Compound & System & Functional & Remark & Result \\
\hline
shorted metal-ferroelectric-metal structure of Pca2_1 Hf0.5Zr0.5O2(001) with Mo(110) as top and bottom electrodes & 8 cation planes thick, ordered alloy, bcc Mo strained to fit the film, abrupt single-domain model, polarization counted from cubic fluorite, with 1/2 O removed and 1/2 F added for each outermost cation at its top interface, polarized toward the top interface, at the interface that the polarization points toward & r2SCAN+rVV10 & not checked against measurements & areal density of contacts from the film's Zr to the electrode's Mo 13.9 per nm²; shortest length of contacts from the film's Zr to the electrode's Mo 2.76 Å; mean length of contacts from the film's Zr to the electrode's Mo 3.21 Å; areal density of contacts from the film's Hf to the electrode's Mo 13.9 per nm²; shortest length of contacts from the film's Hf to the electrode's Mo 2.80 Å; mean length of contacts from the film's Hf to the electrode's Mo 3.25 Å \\
the gas-phase dissociative electron attachment e⁻ + AsOCl3 → AsOCl2⁻ + Cl & - & PBE0-D3(BJ)//ωB97X-D3(BJ) & not checked against measurements & thermochemical threshold energy at 0 K -1.30 eV \\